VHfN2F2 [Pm] (+2.25% shear deformation between [100] and [010]) was studied in GGA-PBEsol, where its N(E) within ~0.2 eV of E_F equals 0.407 states/eV per atom, its spin polarization P close to the Fermi level equals 99.87 %, its maximum atom-resolved spin moment equals 0.762 Bohr magnetons and its elastic strain energy equals -0.900 meV per atom.
Cr2TiHfN4 [P2/m] was studied in WC, where its N(E) within ~0.2 eV of E_F equals 0.241 states/eV per atom, its spin polarization P close to the Fermi level equals -69.81 % and its maximum atom-resolved spin moment equals 2.310 Bohr magnetons.
WMoN2 [Pmm2] was studied in LDA, where its N(E) within ~0.2 eV of E_F equals 0.500 states/eV per atom and its average Fermi velocity equals 5.514 10⁵ m/s.
Within r²SCAN, BaSrNb2O6 [P4/mmm] (+2.25% shear strain between [110] and [001]) is found to have a N(E) within ~0.2 eV of E_F of 0.256 states/eV per atom, an elastic strain energy of 1.675 meV per atom and a shearing stress of 1.731 GPa.
Within WC, AlTa3ZrC5 [R3m] is found to have a N(E) within ~0.2 eV of E_F of 0.222 states/eV per atom.
GeZrCSn [P3m1] was studied in LDA, where its N(E) within ~0.2 eV of E_F equals 0.651 states/eV per atom.
Within rev-vdW-DF2, Mo2NbTi [Imm2] (+2.4% (001) biaxial strain, out-of-plane dimension fixed) is found to have a N(E) within ~0.2 eV of E_F of 0.961 states/eV per atom, an elastic strain energy of 24.93 meV per atom and a ⟨σ_∥⟩ (tension positive) of 9.465 GPa.
Within r2SCAN+SOC, PbCdNa2 [F-43m] is found to have a N(E) within ~0.2 eV of E_F of 0.116 states/eV per atom.
ReNi2Zn [Pmmm] (on the lattice of MnNi2Zn) was studied in optB88-vdW (remark: doubtful: it relaxed to a cell whose proportions differ from the given one's by over 8%), where its N(E) within ~0.2 eV of E_F equals 0.959 states/eV per atom and its average Fermi velocity equals 2.931 10⁵ m/s.
Within r²SCAN, tetragonal CrB (+2.25% shear deformation between [110] and [001]) is found to have a N(E) within ~0.2 eV of E_F of 0.499 states/eV per atom, an elastic strain energy of 3.127 meV per atom and a shearing stress of 5.420 GPa.
Sn3Ge5 [Pmm2] was studied in r²SCAN, where its N(E) within ~0.2 eV of E_F equals 0.046 states/eV per atom.
Mo3WN4 [P-6m2] was studied in GGA-PBE, where its N(E) within ~0.2 eV of E_F equals 0.351 states/eV per atom.